titanium nitride [Fm-3m, No. 225], random substitution of nitrogen by oxygen, 24% of N sites, equivalent to 12.0 per 100 total lattice sites | LDA on PBEsol geometries | density of states at the Fermi level 0.45 states/(eV atom)
cobalt aluminide [Pm-3m, No. 221], random substitution of aluminum by cobalt, 11.8 per 100 lattice sites, i.e. 24% of the Al sublattice, ferromagnetic initialization | r²SCAN on PBEsol geometries (remark: this functional tends to overestimate metals' moments) | density of states at the Fermi level 0.41 states/(eV atom)
scandium trialuminide [Pm-3m, No. 221], self-supporting film (orientation (110), thickness 0.72 nm), thickness 5 atomic layers, two Al-terminated surfaces, plus an ordered top-side O adlayer, areal density 4.2 at./nm² | PBEsol on rescaled r²SCAN geometries | density of states at the Fermi level (per atom of the conductor) 0.355 states/(eV atom)
NiSi₂ in the amorphous state, amorphized by a melt-quench cycle | DFT-PBEsol (remark: a learned potential made the glass) | density of states at the Fermi level 0.34 states/(eV atom) | energy above the Fm-3m crystal 0.243 eV/atom
copper [Fm-3m, No. 225], self-supporting film (orientation (111), thickness 3.1 nm), 15-atomic-layer slab, ordered N adsorption on the top side at a coverage of 9 × 10¹⁴ atoms/cm² | DFT-r2SCAN (remark: the adsorbed layer is unstable against desorbing as molecules) | density of states at the Fermi level (per atom of the conductor) 0.301 states/(eV atom)
ruthenium aluminide [Pm-3m, No. 221], self-supporting film (orientation (111), thickness 1.12 nm), thickness 13 atomic layers, two Al-terminated surfaces, plus an ordered top-side Cl adlayer, areal density 6.5 at./nm² | DFT-r2SCAN | density of states at the Fermi level (per atom of the conductor) 0.928 states/(eV atom)
tantalum nitride [P-6m2, No. 187], randomly located tantalum vacancy defects (V_Ta), 24% of Ta sites, equivalent to 11.8 per 100 total lattice sites | r²SCAN on PBEsol geometries (remark: a cell changed shape, which a film might not allow) | density of states at the Fermi level 0.23 states/(eV atom)
cobalt disilicide [Fm-3m, No. 225], self-supporting film (orientation (111), thickness 0.61 nm), 6 atomic layers, Si termination top and bottom, bulk-truncated d_12(Si–Co) = 0.77 Å | DFT-r2SCAN | density of states at the Fermi level 0.522 states/(eV atom)
tantalum arsenide [I4₁md, No. 109], freestanding [110]-oriented nanowire, 0.43 nm in diameter,, modeled as a periodic Ta₂As₂ cell of 4 atoms | PBEsol on rescaled r²SCAN geometries | density of states at the Fermi level 0.628 states/(eV atom)
titanium disilicide [Cmcm, No. 63], randomly located titanium vacancy defects (V_Ti), 36% of Ti sites, equivalent to 12.1 per 100 total lattice sites | DFT-PBEsol (remark: a cell changed shape, which a film might not allow) | density of states at the Fermi level 0.39 states/(eV atom)
Mo [Im-3m], free-standing 1.01 nm diameter [100] nanowire, 16 atoms per repeat | DFT-r2SCAN | density of states at the Fermi level 1.13 states/(eV atom)
molybdenum phosphide [P-6m2, No. 187], self-supporting film (orientation (0001), thickness 1.75 nm), thickness 11 atomic layers, two Mo-terminated surfaces, plus an ordered top-side O adlayer, areal density 5.5 at./nm² | RPBE on rescaled r²SCAN geometries | density of states at the Fermi level (per atom of the conductor) 0.485 states/(eV atom)